NiAs-type titanium monoselenide (P6<sub>3</sub>/mmc, No. 194) was studied in DFT-r2SCAN, where its states at the Fermi level equals 0.56 per eV per atom. Within DFT-r2SCAN, ordered Hf<sub>0.5</sub>Zr<sub>0.5</sub>TiP (I4mm, No. 107) is found to have a colour CIELAB (L*) of 77, a colour CIELAB (a*) of 2, a colour CIELAB (b*) of 3 and a colour CIELAB (C*) of 3. Within DFT-r2SCAN, ZnPt<sub>2</sub>MgSr (I-4m2, No. 119) is found to have an energy of formation of -0.81 eV per atom. NbHf<sub>4</sub>ScSi<sub>4</sub> (P4/m, No. 83) was studied in DFT-r2SCAN, where its hydrostatic bulk modulus equals 147 GPa. ordered Hf<sub>2.5</sub>Ti<sub>0.5</sub>In<sub>2</sub> (P4/mmm, No. 123) was studied in DFT-r2SCAN, where its mean Bader charge (Hf) equals 0.50 e, its mean Bader charge (Ti) equals 0.67 e and its mean Bader charge (In) equals -0.80 e. Within r2SCAN+U, gillespite-type CrSrSi<sub>4</sub>O<sub>10</sub> is found to have a field gradient Vzz (Sr) of 0.23 ×10²¹ V/m², a field gradient's asymmetry (Sr) of 0.00, a quadrupole coupling size (Sr) of 1.73 MHz, a highest NQR line (Sr) of 0.288 MHz, a field gradient Vzz (Cr) of 6.61 ×10²¹ V/m² and a field gradient's asymmetry (Cr) of 0.00. In<sub>2</sub>Zn<sub>2</sub>Ba (I4/mmm, No. 139) was studied in DFT-r2SCAN, where its electrons per atom (filled shells, In 5p) equals 2.8 and its band centre from the Fermi level (filled shells, In 5p) equals -2.43 eV. Within DFT-HSE06, RhMgF<sub>6</sub> (C2/m, No. 12) is found to have a calculated least direct gap of 2.19 eV.